interstitial O near the interface of SiO2 on the polar faces of Al0.25Ga0.75N, 5.1 Å into the Al0.25Ga0.75N from interface 2, the N face, (000-1), of Al0.25Ga0.75N against SiO2, bonded to 2 Al + 2 Ga at charge +2, bonded to 3 Al at charge -2 by TASK (remark: one site in one model; includes a wider rearrangement of the stack; the defect moves or rebonds away from this site; the same calculation in HSE06 missed its lab check) → Fermi level position above the Al0.25Ga0.75N VBM where the stable charge state changes between +2 and +1 0.92 eV, Fermi level position above the Al0.25Ga0.75N VBM where the stable charge state changes between +1 and 0 1.09 eV
substitutional P at the Si dangling-bond site (three N neighbours) near the interface between Si3N4 and the polar faces of Al0.25Ga0.75N, 5.1 Å into the amorphous Si3N4 from interface 2, the N face, (000-1), of Al0.25Ga0.75N against Si3N4 by HISS (remark: one site in one model; a metastable level in HSE06; the defect moves or rebonds away from this site; a nearby site is lower; a lower state of another sort isn't counted; the same calculation in HSE06 missed its lab check) → Fermi level position above the Al0.25Ga0.75N VBM where the stable charge state changes between +2 and +1 1.81 eV